Computed values

* InGaAsSb (Pmm2), +1.5% biaxial strain in the (001) plane: PET-OMAD-S (machine-learned potential) volume 29 Å3/atom
* ordered ZnSe0.5Te0.5 (Pm, #6), -1.5% biaxial strain parallel to (001): PET-OMat-S+D3(BJ) (machine-learned potential) volume 25 Å3/atom